{"compound": "gas-phase oxidative addition Ir(EtCp)(CO) + HCl → IrH(EtCp)Cl(CO)", "method": "ωB97X-D3(BJ)", "net charge on the Ir atom in reactant 1 by Hirshfeld partitioning [e]": 0.02, "length of the chlorine–hydrogen bond that reacts in the second reactant [Å]": 1.28, "Mayer bond order (MBO) of the reactive Cl–H bond in the second reactant": 0.99, "q_Hirshfeld(Cl) in reactant 2 [e]": -0.13}